strontium nitride hydride in R3̄m was studied in r²SCAN, where its atomic volume equals 19.8 Å³/atom.

Within r²SCAN+rVV10, Sr₄Sb₂O in I4mm is found to have an atomic volume of 30.2 Å³/atom.

Within r²SCAN+U, Cr₃Ga₅O₁₂ in I2₁3 is found to have a magnetic moment per atom of 0.45 μB/atom.

Within r²SCAN, Li6Zr4S11 in C2/m is found to have a calculated VBM–CBM gap of 1.52 eV.

Within r²SCAN, OsP₃ in Pnma is found to have an atomic volume of 15.8 Å³/atom.

K2HBr5 in Fmmm was studied in r²SCAN+rVV10, where its magnetic moment per atom equals 0.00 μB/atom.

Bi₂Ba₈P₃I in C2 was studied in r²SCANh, where its calculated VBM–CBM gap equals 1.79 eV.

Within r²SCAN, SnAg₂TeI₂ in R3m is found to have an atomic volume of 34.8 Å³/atom.

Be₂NbB₂ in I4/mmm was studied in PBEsol, quasi-harmonic to first order, where its axial thermal expansivity in the c direction at room temperature from DFT-PBEsol equals 6.0 10⁻⁶/K.

ZnCuBa₂ in R3m was studied in r²SCAN, where its density ρ equals 4.41 g/cm³, its formation energy with respect to competing phases equals 6 meV per atom, its cohesive energy equals 2.48 eV/atom and its electronic density of states at the Fermi level N(EF) equals 0.91 per eV per atom.

chalcopyrite zinc germanium diarsenide was studied in DD-r²SCANH with spin-orbit coupling, where its energy by which the lowest direct gap exceeds the band gap with the DD-r2SCANH functional equals 0.00 eV.

Within r²SCAN, NaBC4O8 in P4/nbm is found to have a magnetic moment per atom of 0.00 μB/atom.

AcBO₃ in P2₁/m was studied in r²SCAN, where its atomic volume equals 14.0 Å³/atom.

MnVLaB₆ in Imm2 was studied in r²SCAN, where its density ρ equals 5.79 g/cm³, its cohesive energy equals 6.05 eV/atom and its electronic density of states at the Fermi level N(EF) equals 0.239 per eV per atom.

Within HSE06 with spin-orbit coupling, inverse perovskite PbBa₃O in Pm3̄m is found to have an Eg (HSE06+SOC) of 0.00 eV, a signed inversion gap at the HSE06 level (positive if normal, negative if inverted) of -0.82 eV and a HSE06 topological band gap of 0.00 eV.

chalcopyrite cadmium silicon diarsenide in I4̄2d was studied in an optimally tuned hybrid (PBE-based), where its tuned percentage of short-range HF exchange equals 25.3 % and its spread Ω of the Wannier function used in the optimal tuning equals 3.58 Å².